{"formula": "V-doped Σ9 (114)[1-10] symmetric tilt grain boundary in bcc Mo", "case": "one solute atom per 0.84 nm²", "xc": "GGA-PBEsol", "remark": "only its sign in r2SCAN was checked against measurements", "change in ideal work of separation per segregant atom, Rice-Wang thermodynamic model, segregant at its most favourable site on either fracture surface (negative if embrittling) [eV]": 0.12}
{"formula": "Cl solute atom in the [001]-tilt Σ5 (310) symmetric grain boundary of bcc W", "case": "one solute atom per 0.79 nm²", "xc": "r²SCAN", "remark": "only its sign was checked against measurements", "change in ideal work of separation per segregant atom, Rice-Wang thermodynamic model, segregant at its most favourable site on either fracture surface (negative if embrittling) [eV]": -5.57, "change in work of separation per unit area (solute at its most stable site on either fracture surface) [J/m^2]": -1.12}
{"formula": "W substituting for Ru at the RuAl(110)/Ti-terminated TiN(111) coincidence interface", "case": "one solute atom per 1.64 nm², matched at 13:21 surface cells, rotated by 11.3°, TiN strained by 1.7% and -1.2%", "xc": "r²SCAN", "remark": "this method missed its lab check; an idealized interface, with no sites tried inside the TiN; the conductor would break within itself first", "Rice-Wang embrittlement energy per solute atom, signed negative for embrittlers and positive for cohesion enhancers, solute ending up on the RuAl fracture surface [eV]": -1.06, "solute effect on work of separation, ΔW_sep per unit area, solute on the RuAl cleavage surface [J/m^2]": -0.10}
{"formula": "Y at the Σ5 (310)[001] symmetric tilt grain boundary in fcc Cu", "case": "one solute atom per 0.81 nm²", "xc": "RPBE", "remark": "only its sign in r2SCAN was checked against measurements", "change in ideal work of separation per segregant atom, Rice-Wang thermodynamic model, segregant remaining at its as-fractured site (negative if embrittling) [eV]": 0.58}